Calculated properties

With SOGGA, we obtain for the (010) surface plane of CHf4N5Zr2 (space group C2/m) (t_film = 4.8 Å) a DOS near EF (about ±0.2 eV) of 0.538 states/eV per atom.

With DFT (r2SCAN), we obtain for a (110) film of RhNiAl2 (about 12 Å thick, with Co for the outermost Al) a DOS near EF (about ±0.2 eV) of 0.565 states/eV per atom, a spin polarization near EF of -25.14 % and a largest local magnetic moment (spin contribution) of 2.160 Bohr magnetons.

Calculations on dimagnesium germanide (space group P-62m) with DFT-LDA yield a DOS near EF (about ±0.2 eV) of 0.224 states/eV per atom.

With DFT (PBEsol), we obtain for the (010) surface of TiAlNb2C4 (space group C2/m) (6.2 Å film) a DOS near EF (about ±0.2 eV) of 0.383 states/eV per atom.

With DFT (PBEsol), we obtain for the (100) surface plane of CTa2Zr (space group Cmmm) (t_film = 9.6 Å) a DOS near EF (about ±0.2 eV) of 0.732 states/eV per atom.

Calculations on the (010) surface plane of GeNiP3 (space group Cc) (t_film = 21.1 Å) with r2SCAN+rVV10 yield a DOS near EF (about ±0.2 eV) of 0.280 states/eV per atom.

With HISS, we obtain for the (100) surface plane of Ga3LaPt (space group I4mm) (t_film = 8.7 Å) a DOS near EF (about ±0.2 eV) of 0.468 states/eV per atom.

With DFT (PBEsol), we obtain for Ir4Ni (space group R-3m) a DOS near EF (about ±0.2 eV) of 1.207 states/eV per atom, an isotropic shear modulus μ (Hill approximation) of 202.2 GPa, a Hill-averaged Young's modulus of 509.4 GPa, a second-order elastic constant C11 of 670.3 GPa, a second-order elastic constant C12 of 223.2 GPa and a second-order elastic constant C13 of 186.2 GPa.

Calculations on an isolated sheet of NiSTe (space group P3m1) (layer number N = 1) with DFT (r2SCAN) yield a DOS near EF (about ±0.2 eV) of 0.504 states/eV per atom.

With r2SCAN+D3(BJ)-ATM+SOC, we obtain for CdLaPd (space group P-62m) a DOS near EF (about ±0.2 eV) of 0.662 states/eV per atom.

With DFT (r2SCAN), we obtain for the (0001) surface plane of Ni2RhSc4 (space group R-3m) (t_film = 14.4 Å) a DOS near EF (about ±0.2 eV) of 0.499 states/eV per atom.

With r2SCAN+SOC, we obtain for the (110) surface of YPdAuIn (space group F-43m) (7.2 Å film) a DOS near EF (about ±0.2 eV) of 0.453 states/eV per atom.

Calculations on the (110) surface of RuO2 (space group P42/mnm) (9.5 Å film) with DFT (PBEsol) yield a DOS near EF (about ±0.2 eV) of 0.710 states/eV per atom.

With DFT-LDA, we obtain for a (111) film of VRu3 (about 9 Å thick) a DOS near EF (about ±0.2 eV) of 1.024 states/eV per atom.

With DFT (PBEsol), we obtain for a slab cut parallel to the (001) plane of Pd4W (t ≈ 8 Å, outermost Pd atoms replaced with Pt) a DOS near EF (about ±0.2 eV) of 0.844 states/eV per atom.

Calculations on the (010) surface plane of GeLa6S2Te3 (space group C2/m) (t_film = 19.3 Å) with DFT (PBEsol) yield a DOS near EF (about ±0.2 eV) of 0.509 states/eV per atom.

With r2SCAN+SOC, we obtain for AlInSi2Sr3 (space group Imm2) a DOS near EF (about ±0.2 eV) of 0.266 states/eV per atom.

With MS-B86bl, we obtain for the (110) surface plane of Heusler AlAu2Sc (t_film = 9.2 Å) a DOS near EF (about ±0.2 eV) of 0.462 states/eV per atom.

With r2SCAN-L, we obtain for ScInO (space group R-3m) a DOS near EF (about ±0.2 eV) of 0.347 states/eV per atom.

Calculations on the (110) surface plane of Hf5Pd3 (space group P4/mmm) (t_film = 4.6 Å) with hybrid DFT (HSE06) yield a DOS near EF (about ±0.2 eV) of 0.701 states/eV per atom.

Calculations on a slab cut parallel to the (001) plane of CmAs (roughly 12 angstroms thick) with TM yield a DOS near EF (about ±0.2 eV) of 0.126 states/eV per atom, a spin polarization near EF of 68.37 % and a largest local magnetic moment (spin contribution) of 6.709 Bohr magnetons.

Calculations on AuCaInMg (space group Cmc2_1) with DFT (PBEsol) yield a DOS near EF (about ±0.2 eV) of 0.431 states/eV per atom.

Calculations on the (010) surface of RuSn4 (space group Ccce) (11.8 Å film) with DFT (r2SCAN) yield a DOS near EF (about ±0.2 eV) of 0.666 states/eV per atom.

Calculations on the (110) surface plane of Al3Mn2Ni (space group P4/mmm) (t_film = 3.9 Å) with hybrid DFT (HSE06) (remark: doubtful) yield a DOS near EF (about ±0.2 eV) of 0.328 states/eV per atom and a spin polarization near EF of -9.49 %.